DFT results

Formula	System	Theory	Remark	Result
Ru in place of one Si atom 5.0 Å below the Ni/Si-terminated NiSi(010) surface	axes b < a < c	RPBE on rescaled rev-vdW-DF2 geometries	the same calculation in rev-vdW-DF2 missed its lab check on pure metals	substitution energy (Ru taken from solid Ru, Si returned to solid Si) 2.56 eV
Rh in place of one Al atom in the top plane of the Al/Rh-terminated RhAl(110) surface	-	r²SCAN+rVV10 on rescaled rev-vdW-DF2 geometries	the same calculation in rev-vdW-DF2 missed its lab check on pure metals	substitution energy (Rh taken from solid Rh, Al returned to solid Al) 2.79 eV; segregation energy (from the like site 4.3 Å deep, negative if this site is favored) -0.58 eV
Nb substituted for a single top-layer Si atom at the Si/Ti-terminated (131) face of C54-structured TiSi₂	axes a < b < c	BEEF-vdW on rescaled rev-vdW-DF2 geometries	the same calculation in rev-vdW-DF2 missed its lab check on pure metals	substitution energy (Nb taken from solid Nb, Si returned to solid Si) 1.41 eV; segregation energy (from the like site 4.6 Å deep, negative if this site is favored) -0.07 eV
S_Ti in Ti(0001) (site depth 4.5 Å)	-	r²SCAN+rVV10 on rescaled rev-vdW-DF2 geometries	the same calculation in rev-vdW-DF2 missed its lab check on pure metals; magnetic, but relaxed without spin	substitution energy (S taken from gaseous H2S minus H2, Ti returned to solid Ti) -1.35 eV
one H atom in Al(111) (substitutional site, top surface layer)	H sits at the side of the vacancy, whose formation is included	RPBE on rescaled rev-vdW-DF2 geometries	the same calculation in rev-vdW-DF2 missed its lab check on pure metals	substitution energy (H taken from gaseous ½ H2, Al returned to solid Al) 0.58 eV; segregation energy (from the like site 4.7 Å deep, negative if this site is favored) -0.51 eV
Pt on Ta's site in amorphous Ru37Ta37N26	mean over sites	r2SCAN	not checked against measurements; a learned potential made the glass; only 2 sites gave a value	substitution energy (against bulk Pt and bulk Ta) 1.87 eV
single Nb-for-Co substitution 0.9 Å under the mixed Co–Si termination of CoSi(100)	-	RPBE on rescaled rev-vdW-DF2 geometries	the same calculation in rev-vdW-DF2 missed its lab check on pure metals; the clean slab may be magnetic	substitution energy (Nb taken from solid Nb, Co returned to ferromagnetic solid Co) 0.80 eV
Ir_Cu in Cu(110) (site depth 2.5 Å)	-	BEEF-vdW on rescaled rev-vdW-DF2 geometries	the same calculation in rev-vdW-DF2 missed its lab check on pure metals	substitution energy (Ir taken from solid Ir, Cu returned to solid Cu) 0.42 eV; segregation energy (from the like site 3.7 Å deep, negative if this site is favored) 0.23 eV
Si/Ti-terminated Ti₅Si₃(0001) with one outermost Si atom replaced by Hf	-	RPBE on rescaled rev-vdW-DF2 geometries	the same calculation in rev-vdW-DF2 missed its lab check on pure metals	substitution energy (Hf taken from solid Hf, Si returned to solid Si) 2.78 eV; segregation energy (from the like site 5.1 Å deep, negative if this site is favored) -1.03 eV
substitutional Pd at a lattice site 1.9 Å below the ferromagnetic Co(0001) surface	-	RPBE on rescaled rev-vdW-DF2 geometries	the same calculation in rev-vdW-DF2 missed its lab check on pure metals	substitution energy (Pd taken from solid Pd, Co returned to ferromagnetic solid Co) 0.46 eV; segregation energy (from the like site 4.0 Å deep, negative if this site is favored) 0.13 eV
Sc in place of one Co atom 0.2 Å below the Al/Co-terminated CoAl(110) surface	Sc relaxes off the site	rev-vdW-DF2	this method missed its lab check on pure metals	substitution energy (Sc taken from solid Sc, Co returned to ferromagnetic solid Co) -0.17 eV; segregation energy (from the like site 4.1 Å deep, negative if this site is favored) -2.26 eV
one Ir atom replacing one Al atom 4.0 Å under the Al-terminated (110) face of Al₃Ta	-	BEEF-vdW on rescaled rev-vdW-DF2 geometries	the same calculation in rev-vdW-DF2 missed its lab check on pure metals	substitution energy (Ir taken from solid Ir, Al returned to solid Al) 0.56 eV
substitutional Pd at a top-layer Al site of the Al-terminated γ-TiAl(110) surface	indices of the four-atom cell	RPBE on rescaled rev-vdW-DF2 geometries	the same calculation in rev-vdW-DF2 missed its lab check on pure metals	substitution energy (Pd taken from solid Pd, Al returned to solid Al) -0.63 eV; segregation energy (from the like site 5.5 Å deep, negative if this site is favored) -0.31 eV
Mg atom occupying an Ta site in amorphous Ir₄₅Ta₅₅	mean over sites	r2SCAN	not checked against measurements; a learned potential made the glass; only 2 sites gave a value	substitution energy (against bulk Mg and bulk Ta) 0.91 eV
V atom occupying an Ti site in amorphous Ti₃₈B₂₅N₃₇	mean over sites	RPBE on r²SCAN geometries	not checked against measurements; a learned potential made the glass	substitution energy (against bulk V and bulk Ti) 0.94 eV
H_Ru in Ru(101̄1) (site depth 2.3 Å)	H sits at the side of the vacancy, whose formation is included	r²SCAN+rVV10 on rescaled rev-vdW-DF2 geometries	the same calculation in rev-vdW-DF2 missed its lab check on pure metals	substitution energy (H taken from gaseous ½ H2, Ru returned to solid Ru) 2.62 eV; segregation energy (from the like site 4.4 Å deep, negative if this site is favored) 0.03 eV